Calculated properties

* tetragonal Cs2IrClBr5 (space group I4mm): hybrid DFT (HSE06) density of states N(E) averaged over approximately EF ± 0.4 eV 0.046 states/eV per atom, spin polarization ratio near the Fermi energy -67.20 %, largest local magnetic moment (spin contribution) 0.674 Bohr magnetons
* orthorhombic Pt6AuCu5 (space group Immm): DFT (r2SCAN) density of states N(E) averaged over approximately EF ± 0.4 eV 0.959 states/eV per atom
* La6Sb2AsTe3 (space group P-1), neutral As-on-Sb antisite, 36-atom cell: hybrid DFT (HSE06) density of states N(E) averaged over approximately EF ± 0.4 eV 0.351 states/eV per atom
* tetragonal Rb2PdAgF6 (space group I4/mmm): v2-sregTM density of states N(E) averaged over approximately EF ± 0.4 eV 0.309 states/eV per atom
* tetragonal HfZrIr4Zn2 (space group P4/mmm), titanium on the zirconium site (Ti_Zr), 1 out of 4: DFT (r2SCAN) (remark: doubtful) density of states N(E) averaged over approximately EF ± 0.4 eV 0.166 states/eV per atom
* trigonal TiMoSiC3 (space group P3m1): DFT (PBEsol) density of states N(E) averaged over approximately EF ± 0.4 eV 0.235 states/eV per atom
* tetragonal Sr2IrNiO6 (space group I4/m), potassium on the strontium site (K_Sr), 1 out of 8: DFT (PBEsol) (remark: doubtful: the moment doesn't fit the electron count, so bands are partly filled on this k-mesh) density of states N(E) averaged over approximately EF ± 0.4 eV 0.567 states/eV per atom, spin polarization ratio near the Fermi energy 6.08 %, net magnetic moment of the simulation cell (spin only) 18.21 Bohr magnetons, largest local magnetic moment (spin contribution) 1.655 Bohr magnetons
* Cr3CoTe8 (space group C2/m): DFT (r2SCAN) density of states N(E) averaged over approximately EF ± 0.4 eV 0.517 states/eV per atom, spin polarization ratio near the Fermi energy 9.61 %, largest local magnetic moment (spin contribution) 3.053 Bohr magnetons
* orthorhombic CrIr3 (space group Pmmn), neutral iridium vacancy (V_Ir) (site 2 of 2), supercell size: 32 atoms: mBEEF density of states N(E) averaged over approximately EF ± 0.4 eV 0.887 states/eV per atom
* Sr2CuO3 (space group Immm), H substituting for O (next to 2 Cu), 6.67% H: DFT (r2SCAN) density of states N(E) averaged over approximately EF ± 0.4 eV 0.153 states/eV per atom
* Sc4PtCu2Ga (space group R-3m): DFT (PBEsol) density of states N(E) averaged over approximately EF ± 0.4 eV 0.692 states/eV per atom
* orthorhombic Ba5TaN4F2 (space group Amm2), neutral barium vacancy (V_Ba) (4-fold site), supercell size: 36 atoms: DFT (PBEsol) density of states N(E) averaged over approximately EF ± 0.4 eV 0.142 states/eV per atom
* A15 Nb3Sn, cadmium on the niobium site (Cd_Nb), 1 out of 24: DFT (r2SCAN) density of states N(E) averaged over approximately EF ± 0.4 eV 0.877 states/eV per atom
* orthorhombic Cd6SSe5 (space group Cmmm): HSEsol (remark: doubtful: the average over energy may be far from the value at the Fermi level itself, and can even change the other way) density of states N(E) averaged over approximately EF ± 0.4 eV 0.123 states/eV per atom
* orthorhombic TaNbW6S12Se4 (space group Imm2): SG4 density of states N(E) averaged over approximately EF ± 0.4 eV 0.218 states/eV per atom
* tetragonal Sc2Rh5CuB2 (space group P4/mbm), nickel on the copper site (Ni_Cu), 1 out of 4: MS1 density of states N(E) averaged over approximately EF ± 0.4 eV 0.499 states/eV per atom
* Hf2ZrN2 (space group R3m), neutral Hf vacancy (site 1 of 2), 35-atom cell: hybrid DFT (HSE06) (remark: doubtful: the average over energy may be far from the value at the Fermi level itself, and can even change the other way) density of states N(E) averaged over approximately EF ± 0.4 eV 0.401 states/eV per atom
* Hf6RuGa2 (space group P-62m), Ge substituting for Ga, 1 in 6: DFT (PBEsol) density of states N(E) averaged over approximately EF ± 0.4 eV 0.901 states/eV per atom
* tetragonal Co8Ga (space group I4/mmm), zinc on the cobalt site (Zn_Co) (next to 11 Co and 1 Ga), 12.5% Zn substitution: MS-PBEl density of states N(E) averaged over approximately EF ± 0.4 eV 0.656 states/eV per atom, spin polarization ratio near the Fermi energy -47.61 %, net magnetic moment of the simulation cell (spin only) 10.74 Bohr magnetons, largest local magnetic moment (spin contribution) 1.625 Bohr magnetons
* monoclinic Sc6Se2S3 (space group C2/m): r²SCAN+D3(BJ) density of states N(E) averaged over approximately EF ± 0.4 eV 0.523 states/eV per atom
* orthorhombic CaCr2B6 (space group Immm), neutral calcium on the chromium site (Ca_Cr), supercell size: 27 atoms: BEEF-vdW density of states N(E) averaged over approximately EF ± 0.4 eV 0.370 states/eV per atom
* Mg3Zr2 (space group R-3m), Cd substituting for Mg (next to 9 Mg and 3 Zr), 8.33% Cd: DFT (r2SCAN) density of states N(E) averaged over approximately EF ± 0.4 eV 0.702 states/eV per atom
* Ba3ZrRu2O9 (space group P63/mmc), Pb substituting for Ru, 1 in 4: revTPSS density of states N(E) averaged over approximately EF ± 0.4 eV 0.439 states/eV per atom
* cubic RuNi7 (space group Fm-3m), manganese on the ruthenium site (Mn_Ru), 1 out of 4: DFT (PBEsol) density of states N(E) averaged over approximately EF ± 0.4 eV 1.524 states/eV per atom, spin polarization ratio near the Fermi energy -36.68 %, net magnetic moment of the simulation cell (spin only) 20.17 Bohr magnetons, largest local magnetic moment (spin contribution) 3.143 Bohr magnetons
* cubic SrGeS3 (space group Pm-3m): mBEEF density of states N(E) averaged over approximately EF ± 0.4 eV 0.481 states/eV per atom
* AuCuSn (space group P4/nmm): LAK (remark: doubtful) density of states N(E) averaged over approximately EF ± 0.4 eV 0.311 states/eV per atom
* Ca3Pt4Zn7 (space group P-1), Al substituting for Zn (next to 3 Pt and 5 Zn), 1 in 14: vdW-DF2 density of states N(E) averaged over approximately EF ± 0.4 eV 0.391 states/eV per atom
* tetragonal Rh4ZnGe2 (space group P4/mmm): r²SCAN+rVV10 density of states N(E) averaged over approximately EF ± 0.4 eV 0.338 states/eV per atom
* orthorhombic BaAg2Zn2 (space group Fmmm): hybrid DFT (HSE06) density of states N(E) averaged over approximately EF ± 0.4 eV 0.412 states/eV per atom
* monoclinic ScIn2Hf4N7 (space group C2/m), neutral hafnium vacancy (V_Hf) (site 1 of 2), supercell size: 28 atoms: DFT (r2SCAN) density of states N(E) averaged over approximately EF ± 0.4 eV 0.169 states/eV per atom
* trigonal RhAl6Ge2 (space group P31m), neutral aluminum vacancy (V_Al) (11-fold site), supercell size: 54 atoms: DFT (PBEsol) density of states N(E) averaged over approximately EF ± 0.4 eV 0.239 states/eV per atom
* hexagonal W2MoCrC4 (space group P-62m): DFT (r2SCAN) density of states N(E) averaged over approximately EF ± 0.4 eV 0.328 states/eV per atom